DFT (r2SCAN) run on La2RhPtGe4 in Amm2 finished: electrons per atom (filled shells, La 5d) = 2.1, band centre from the Fermi level (filled shells, La 5d) = -2.52 eV, electrons per atom (filled shells, La 4f) = 0.2, band centre from the Fermi level (filled shells, La 4f) = -1.79 eV, electrons per atom (filled shells, Rh 4d) = 8.3, band centre from the Fermi level (filled shells, Rh 4d) = -2.79 eV
DFT (r2SCAN) run on Cu3Au6Ga2 in #2 finished: electrons per atom (filled shells, Cu 3d) = 9.8, band centre from the Fermi level (filled shells, Cu 3d) = -2.83 eV, electrons per atom (filled shells, Au 5d) = 9.7, band centre from the Fermi level (filled shells, Au 5d) = -4.86 eV, electrons per atom (filled shells, Ga 4s) = 1.4, band centre from the Fermi level (filled shells, Ga 4s) = -6.95 eV
DFT (r2SCAN) run on La8RuAu5 in I-4 finished: electrons per atom (filled shells, La 5d) = 2.2, band centre from the Fermi level (filled shells, La 5d) = -1.94 eV, electrons per atom (filled shells, La 4f) = 0.2, band centre from the Fermi level (filled shells, La 4f) = -1.94 eV, electrons per atom (filled shells, Ru 4d) = 7.4, band centre from the Fermi level (filled shells, Ru 4d) = -2.22 eV
DFT (r2SCAN) run on CaScAgSn in F-43m finished: electrons per atom (filled shells, Sn 5p) = 3.8, band centre from the Fermi level (filled shells, Sn 5p) = -2.50 eV